compound; space group; system; functional; remark; result
trigonal Al19As4GeIn4Sb20; P3m1, trigonal; -; DFT-HSE06; doubtful; maximum local spin moment 0.000 Bohr magnetons
cubic In2Ir; Fm-3m, cubic; (110) face, 11.2-Å-thick slab; DFT-r2SCAN; -; theoretical energy band gap 0.00 eV
hexagonal B6MoZr2; P6/mmm, hexagonal; (10-10) face, 4.6-Å-thick slab; DFT-PBEsol; -; surface energy 3.04 J m⁻²
tetragonal Mo4W5; I4/mmm, tetragonal; -; DFT-PBEsol; -; N(E) within ~0.2 eV of EF 0.530 states/eV per atom
RuB; P-6m2; N substituting for B, 5.56% N; rSCAN; -; N(E) within ~0.4 eV of EF 0.297 states/eV per atom
monoclinic FeLaO6SnSr; Pc, monoclinic; Zn_Fe, 1-in-4 replacement; DD-RSH-CAM; not the ground state; "theoretical largest Eg near the Fermi energy 4.777 eV; theoretical E_LUMO − E_HOMO 0.000 eV; net spin magnetisation per cell 14 Bohr magnetons; maximum local spin moment 4.340 Bohr magnetons"
orthorhombic CdPb2Se2Te; Immm, orthorhombic; -; MS-B86bl; -; N(E) within ~0.2 eV of EF 0.036 states/eV per atom
monoclinic Cd4HgO5; C2/m, monoclinic; (100) face, 19.3-Å-thick slab; DFT-PBEsol; -; theoretical energy band gap 0.00 eV
cubic In2Mg6N; Fm-3m, cubic; -; PET-MAD-S 1.6 (machine-learned potential); -; frequency of the lowest Γ-point optical mode (negative values denote imaginary frequencies) 95.79 cm-1
RhIr2Te6; C2/m; (110) surface, 7.9 Å film; DFT (LDA); -; work function 5.11 eV
LaIrAl3; -; (100) film, about 9 Å thick, with In for the outermost Al; HISS+SOC; -; work function 3.97 eV
Mg2CdO3; Cc; (010) surface, 15.1 Å film; r2SCAN+D3(BJ)-ATM; -; VBM depth below vacuum 5.67 eV
monoclinic CoCrCu2O4; C2/m, monoclinic; vanadium atom occupying a chromium lattice site, 1-in-4 replacement; DFT-r2SCAN; -; substitution energy -0.33 eV
tetragonal CoPRh; P4/nmm, tetragonal; neutral P_Co, 24 atoms per supercell, pure elements as reference; DFT-HSE06; doubtful: it includes the strain energy of another functional's geometry; defect formation enthalpy ΔHf 1.25 eV
monoclinic MoSSe3W; Pm, monoclinic; -; r2SCAN+D3(BJ); -; atomic volume 19.9 A^3/atom
SrMg2P2O8; P-3; (10-11) surface, 7.8 Å film; DFT-HSE06; -; VBM depth below vacuum 7.50 eV
monoclinic AlN8Sc7; P2/m, monoclinic; As_N (site 3 of 4), 1-in-16 replacement; MACE-MPA-0 (machine-learned potential); -; substitution energy 4.45 eV
rhombohedral MgO6Ti3; R-3, rhombohedral; (11-20) face, 7.7-Å-thick slab; HISS; -; VBM depth below vacuum 5.07 eV
monoclinic La2Ni2O5; C2/c, monoclinic; Se_O (4-fold site), 1-in-20 replacement; DFT-r2SCAN; -; "unit-cell parameter a 7.889 angstrom; b-axis lattice constant 7.840 angstrom; unit-cell parameter c 7.813 angstrom; doped-site bond distance d_avg, averaged over the 2 nearest neighbours 2.255 angstrom; ΔV_atom/V_atom 5.992 %"
In3GaSe3S; -; neutral S-on-In antisite (next to 1 Ga and 3 Se) in a sheet, 32-atom cell, from the pure elements; DFT-PBEsol; -; defect formation enthalpy ΔHf 2.29 eV
monoclinic BaCd2Cs2Se4; C2/m, monoclinic; S_Se (3-fold site), 1-in-12 replacement; AM05; doubtful: it includes the strain energy of another functional's geometry; substitution energy 0.13 eV
α-ZrI2; P21/m; sheet, 4 layers; HSE06+D3; -; VBM depth below vacuum 4.30 eV
triclinic Bi2Pd5; P-1, triclinic; -; N12; -; N(E) within ~0.4 eV of EF 0.495 states/eV per atom
SnTeS4; C2/m; sheet, 2 layers; SG4; -; harmonic average of the effective mass of holes over crystal directions 0.493 m₀